Calculations on the reaction O-H* + MoO2(acac)2 → O-MoO2(acac)* + Hacac (MoO2(acac)2 = bis(acetylacetonato)dioxomolybdenum) at a full inhibitor layer of (dimethylamino)trimethylsilane (bound by SiMe3(NMe2) + H* → SiC3H9* + C2H7N; 2.7 per nm²), less one molecule per cell, on amorphous Al2O3 with 7.2 OH per nm² (1.11 nm² cell, gas at 10 Pa) with transition-state theory on ωB97M-V//r²SCAN+rVV10 (remark: not checked against measurements; one patch of a glass that a learned potential made; the slab has a lower form; with estimated vibrations) yield a log10 k_r (reverse reaction, k_r in s⁻¹) at 250 °C of 2.7, an Arrhenius desorption energy E_des of the gaseous product, T = 250 °C of 0.73 eV, a log10 of the rate coefficient for desorption of the gaseous product in s⁻¹ at 250 °C of 10.9 and a log10 of the reaction probability per impingement at T = 250 °C of -2.2.

Calculations on the reaction C3H4F3S* → C3H4F3* + S* at a full inhibitor layer of CF3C2H4SH (bound by CF3C2H4SH → C3H4SF3* + ½ H2; 5.9 per nm²) on bare molybdenum(110) (supercell area of 1.54 nm²) with transition-state theory on rev-vdW-DF2//r²SCAN+rVV10 (remark: r2SCAN+rVV10 missed its lab check on layers' densities and losses; the products may lie far above their lowest places; the top and products are at different molecules of the layer; with estimated vibrations) yield a log10 k_r (reverse reaction, k_r in s⁻¹) at 250 °C of 4.9.

Calculations on the reaction 2 C8H17S* → C16H34S* + S* at a full inhibitor layer of 1-octanethiol (bound by OctSH → C8H17S* + ½ H2; 5.6 per nm²) on pristine TiN(100) (supercell area of 1.78 nm²) with transition-state theory on optB88-vdW//r²SCAN+rVV10 (remark: r2SCAN+rVV10 missed its lab check on layers' densities and losses; a higher saddle may lie on the way; other bonds change too; the products may lie far above their lowest places; with estimated vibrations) yield a log10 k_r (reverse reaction, k_r in s⁻¹) at 250 °C of 3.6.

Calculations on the reaction Ru(tmm)(CO)3 → Ru(tmm)(CO)2* + CO* (Ru(tmm)(CO)3 = tricarbonyl(trimethylenemethane)ruthenium) at a full inhibitor layer of 2,2,6,6-tetramethyl-3,5-heptanedione (enol) (bound by Hthd → C11H19O2* + ½ H2; 1.3 per nm²), less one molecule per cell, on bare copper(111) (surface cell area 1.48 nm², p = 10 Pa) with transition-state theory on r²SCAN+rVV10 (remark: not checked against measurements; an unconfirmed saddle; the inhibitors move aside, over an unknown barrier; with estimated vibrations) yield a log10 k_r (reverse reaction, k_r in s⁻¹) at 250 °C of 3.4.

Calculations on the reaction C6H9* + H2 → hexyne + H* at a full inhibitor layer of 3-hexyne (bound by hexyne → C6H9* + H*; 2.6 per nm²) on clean TiSi2(001) with the C54 structure (surface cell area 1.57 nm², p = 10 Pa) with transition-state theory on r²SCAN+rVV10 (remark: this method missed its lab check on layers' densities and losses; other bonds change too; the slab has a lower form) yield a log10 k_r (reverse reaction, k_r in s⁻¹) at 250 °C of 5.3, an Arrhenius desorption energy E_des of the gaseous product, T = 250 °C of 2.06 eV, a log10(A_des / s⁻¹) for the gaseous product at 250 °C of 20.1 and a log10 of the rate coefficient for desorption of the gaseous product in s⁻¹ at 250 °C of 0.2.

Calculations on the reaction Hf(NMe2)4 → C8H23HfN4* + H* (by C-H scission, on the surface's metal atoms; Hf(NMe2)4 = tetrakis(dimethylamido)hafnium) at a full inhibitor layer of ethanol (bound by EtOH → C2H5O* + ½ H2; 7.8 per nm²), less one molecule per cell, on bare cubic TaN(100), distorted (1.54 nm² cell, gas at 10 Pa) with transition-state theory on r²SCAN+rVV10 (remark: not checked against measurements; a product has no bond to the surface, and might desorb; its electronic state is in doubt; the ideal slab's distortion is peculiar to this cell; with estimated vibrations) yield a log10 k_r (reverse reaction, k_r in s⁻¹) at 250 °C of 1.6.

With transition-state theory on optB88-vdW//r²SCAN+rVV10, we obtain for the reaction Ru(tmm)(CO)3 → RuC7H6O3* (in which its C bonds to the surface's O; Ru(tmm)(CO)3 = tricarbonyl(trimethylenemethane)ruthenium) on clean a-HfO2 surface (surface cell area 1.19 nm², p = 10 Pa) (remark: r2SCAN+rVV10 missed its lab check on sticking probabilities; one patch of a glass that a learned potential made) a log10 k_r (reverse reaction, k_r in s⁻¹) at 250 °C of 9.5.

Calculations on the reaction Si-H* + RuO4 → Si-(RuO4·H)* on (2×1)-reconstructed Si(100) with each dimer capped by one NH2 and one H (NH2 groups all on the same side of the row) (surface cell area 1.18 nm², p = 10 Pa) with transition-state theory on HSE06-D3(BJ)//r²SCAN+rVV10 (remark: r2SCAN+rVV10 missed its lab check on sticking probabilities; a lower path may exist; a lower, reacted state exists; its electronic state is in doubt) yield a log10 k_r (reverse reaction, k_r in s⁻¹) at 250 °C of -25.8 and a log10 of the reaction probability per impingement at T = 250 °C of 0.0.

With transition-state theory on optB88-vdW//r²SCAN+rVV10, we obtain for the reaction Hf(NMe2)4 → C8H23HfN4* + H* (by C-H scission; Hf(NMe2)4 = tetrakis(dimethylamido)hafnium) at a full inhibitor layer of acetic acid (bound by AcOH → C2H3O2* + ½ H2; 7.2 per nm²), less one molecule per cell, on bare platinum(111) (surface cell area 1.67 nm², p = 10 Pa) (remark: not checked against measurements; a product has no bond to the surface, and might desorb; from a constrained structure, not a true saddle; with estimated vibrations) a log10 k_r (reverse reaction, k_r in s⁻¹) at 250 °C of 10.3.

With transition-state theory on optB88-vdW//r²SCAN+rVV10, we obtain for the reaction Ru(tmm)(CO)3 → C7H5O3Ru* + H* (by C-H scission; Ru(tmm)(CO)3 = tricarbonyl(trimethylenemethane)ruthenium) at a full inhibitor layer of aniline (bound by aniline → aniline*; 1.3 per nm²) on bare iridium(111) (surface cell area 1.59 nm², p = 10 Pa) (remark: not checked against measurements; other bonds change too; with estimated vibrations) a log10 k_r (reverse reaction, k_r in s⁻¹) at 250 °C of 9.3 and a log10 of the reaction probability per impingement at T = 250 °C of 0.0.

With transition-state theory on r²SCAN+rVV10, we obtain for the reaction HfCl4 → HfCl3* + Cl* at a full inhibitor layer of FC6H4NH2 (bound by FC6H4NH2 → C6H5NF* + ½ H2; 2.7 per nm²), less one molecule per cell, on bare tungsten(110) (surface cell area 1.48 nm², p = 10 Pa) (remark: not checked against measurements; from a constrained structure, not a true saddle; with estimated vibrations) a log10 k_r (reverse reaction, k_r in s⁻¹) at 250 °C of 12.6 and a log10 of the reaction probability per impingement at T = 250 °C of 0.0.

Calculations on the reaction MoO2(acac)2 → C10H13MoO6* + H* (by C-H scission; MoO2(acac)2 = bis(acetylacetonato)dioxomolybdenum) on bare ruthenium(0001) (surface cell area 1.57 nm², p = 10 Pa) with transition-state theory on rev-vdW-DF2//r²SCAN+rVV10 (remark: this method missed its lab check on sticking probabilities; a structure isn't fully relaxed) yield a log10 k_r (reverse reaction, k_r in s⁻¹) at 250 °C of 5.1 and a log10 of the reaction probability per impingement at T = 250 °C of 0.0.

With transition-state theory on HSE06-D3(BJ)//r²SCAN+rVV10, we obtain for the reaction MoO2Br* + H2 → MoHO2* + HBr on hydroxylated m-ZrO2(-111) at a bridging OH density of 4.5 per nm², functionalised by O-H* + MoO2Br2 → O-MoO2Br* + HBr (surface cell area 1.33 nm², p = 10 Pa) (remark: not checked against measurements; the reference surface relaxed to a lower form) a log10 k_r (reverse reaction, k_r in s⁻¹) at 250 °C of 11.3, an Arrhenius desorption energy E_des of the gaseous product, T = 250 °C of 0.29 eV, a log10 of the rate coefficient for desorption of the gaseous product in s⁻¹ at 250 °C of 12.6 and a log10 of the reaction probability per impingement at T = 250 °C of -16.4.

Calculations on the reaction O-H* + MoO2Cl2 → O-MoO2Cl* + HCl at a full inhibitor layer of butylphosphonic acid (bound by BuPO3H2 → PC4H10O3* + H*; 2.8 per nm²) on wurtzite CoO(0001) with 5.7 bridging OH per nm² (a model of native cobalt oxide) (surface cell area 1.40 nm², p = 10 Pa) with transition-state theory on optB88-vdW//r²SCAN+rVV10 (remark: not checked against measurements; an unconfirmed saddle; its electronic state is in doubt; other bonds change too; this method nearly closes the oxide's gap; with estimated vibrations) yield a log10 k_r (reverse reaction, k_r in s⁻¹) at 400 °C of 8.5.

With transition-state theory on r²SCAN+rVV10, we obtain for the reaction Ru(EtCp)2 → C14H17Ru* + H* (by C-H scission; Ru(EtCp)2 = bis(ethylcyclopentadienyl)ruthenium) on bare rhodium(111) (surface cell area 0.99 nm², p = 10 Pa) (remark: this method missed its lab check on sticking probabilities; a higher saddle may lie on the way; crowded by its periodic images; r2SCAN+rVV10's magnetism here may be an artefact; with estimated vibrations) a log10 k_r (reverse reaction, k_r in s⁻¹) at 250 °C of 1.4 and a log10 of the reaction probability per impingement at T = 250 °C of 0.0.

With transition-state theory on rev-vdW-DF2//r²SCAN+rVV10, we obtain for the reaction O-H* + Hf(NEtMe)4 → O-Hf(NEtMe)3* + HNEtMe (Hf(NEtMe)4 = tetrakis(ethylmethylamido)hafnium) on wurtzite-phase ZnO(0001) hydroxylated to a coverage of 5.6 bridge-bonded OH per nm² (surface cell area 1.08 nm², p = 10 Pa) (remark: this method missed its lab check on sticking probabilities; crowded by its periodic images; other bonds change too; the polar slab has an unscreened field; with estimated vibrations) a log10 k_r (reverse reaction, k_r in s⁻¹) at 250 °C of 6.5 and a log10 of the reaction probability per impingement at T = 250 °C of 0.0.

With transition-state theory on rev-vdW-DF2//r²SCAN+rVV10, we obtain for the reaction [C6H6N]* + Ru(tmm)(CO)3 → [C6H6N]Ru(tmm)(CO)2* + CO (Ru(tmm)(CO)3 = tricarbonyl(trimethylenemethane)ruthenium) at a full inhibitor layer of aniline (bound by aniline → C6H6N* + H*; 3.6 per nm²), less one molecule per cell, on CoSi2(111) (bare, Si-Co-Si termination) (surface cell area 1.10 nm², p = 10 Pa) (remark: not checked against measurements; a lower path may exist; from a constrained structure, not a true saddle; with estimated vibrations) a log10 k_r (reverse reaction, k_r in s⁻¹) at 250 °C of -4.9 and a log10 of the reaction probability per impingement at T = 250 °C of -24.5.

Calculations on the reaction Ru(C5H5)(CO)2* + H2 → RuH(C5H5)(CO)2* + H* (with that H on an atom that held the fragment) on β-Si3N4(0001) with 6.0 OH and 6.0 NH per nm², carrying the product of O-H* + RuCpEt(CO)2 → O-Ru(C5H5)(CO)2* + C2H6 (1.50 nm² cell, gas at 10 Pa) with transition-state theory on r²SCAN+rVV10 (remark: not checked against measurements; a product has no bond to the surface, and might desorb; other bonds change too; the slab has a lower form) yield a log10 k_r (reverse reaction, k_r in s⁻¹) at 250 °C of -5.7.

Calculations on the reaction O-H* + Hf(NMe2)4 → O-Hf(NMe2)3* + HNMe2 (with further changes of bonds; Hf(NMe2)4 = tetrakis(dimethylamido)hafnium) on (3 OH + 1 H2O) per 4 top Ga atoms on GaN(0001) (surface cell area 1.05 nm², p = 10 Pa) with transition-state theory on rev-vdW-DF2//r²SCAN+rVV10 (remark: this method missed its lab check on sticking probabilities; a lower path may exist; a lower, reacted state exists; other bonds change too; the polar slab has an unscreened field; the slab has a lower form) yield a log10 k_r (reverse reaction, k_r in s⁻¹) at 250 °C of 0.7.

With transition-state theory on rev-vdW-DF2//r²SCAN+rVV10, we obtain for the reaction [C2H3O2]* + HfCl4 → Cl* + [C2H3O2]HfCl3* at a full inhibitor layer of acetic acid (bound by AcOH → C2H3O2* + ½ H2; 6.8 per nm²) on bare cobalt(0001) (surface cell area 1.47 nm², p = 10 Pa) (remark: not checked against measurements; from a constrained structure, not a true saddle; the top may be a constrained point on the way into the layer; with estimated vibrations) a log10 k_r (reverse reaction, k_r in s⁻¹) at 250 °C of 6.2 and a log10 of the forward rate per site in s⁻¹ at 250 °C, ignoring the reverse reaction of 3.3.

Calculations on the reaction RuCp2 → C10H9Ru* + H* (by C-H scission; RuCp2 = bis(cyclopentadienyl)ruthenium) on unpassivated (010)-oriented NiSi (Pnma axes, with b the smallest lattice constant) (surface cell area 1.13 nm², p = 10 Pa) with transition-state theory on rev-vdW-DF2//r²SCAN+rVV10 (remark: this method missed its lab check on sticking probabilities; a higher saddle may lie on the way; crowded by its periodic images; the slab has a lower form; with estimated vibrations) yield a log10 k_r (reverse reaction, k_r in s⁻¹) at 250 °C of 4.9 and a log10 of the reaction probability per impingement at T = 250 °C of -0.1.

Calculations on the reaction O-H* + MoCl5 → O-MoCl4* + HCl at a full inhibitor layer of acetic acid (bound by AcOH + OH* → C2H3O2* + H2O; 3.4 per nm²) on amorphous WO3, OH coverage 4.1 nm⁻² (native WOx model) (surface cell area 1.46 nm², p = 10 Pa) with transition-state theory on optB88-vdW//r²SCAN+rVV10 (remark: not checked against measurements; a product has no bond to the surface, and might desorb; a surface atom is drawn up, over an unknown barrier; an unconfirmed saddle; may be too low, as electrons probably enter the slab's coarsely sampled conduction band; one patch of a glass that a learned potential made; with estimated vibrations) yield a log10 k_r (reverse reaction, k_r in s⁻¹) at 400 °C of 0.6.

Calculations on the reaction Ru(tmm)(CO)3 → C7H5O3Ru* + H* (by C-H scission; Ru(tmm)(CO)3 = tricarbonyl(trimethylenemethane)ruthenium) on pristine NiAl(110) (surface cell area 0.92 nm², p = 10 Pa) with transition-state theory on r²SCAN+rVV10 (remark: this method missed its lab check on sticking probabilities; a higher saddle may lie on the way; with estimated vibrations) yield a log10 k_r (reverse reaction, k_r in s⁻¹) at 250 °C of 6.6 and a log10 of the reaction probability per impingement at T = 250 °C of 0.0.

With transition-state theory on HSE06-D3(BJ)//r²SCAN+rVV10, we obtain for the reaction O-H* + Ru(tmm)(CO)3 → O-Ru(CO)3(tmm·H)* (Ru(tmm)(CO)3 = tricarbonyl(trimethylenemethane)ruthenium) at a full inhibitor layer of aniline (bound by aniline + OH* → C6H6N* + H2O; 4.3 per nm²), less one molecule per cell, on a-InGaZnO4 (6.9 OH/nm²) (surface cell area 1.16 nm², p = 10 Pa) (remark: not checked against measurements; one patch of a glass that a learned potential made; other bonds change too; the slab has a lower form; with estimated vibrations) a log10 k_r (reverse reaction, k_r in s⁻¹) at 250 °C of 1.3.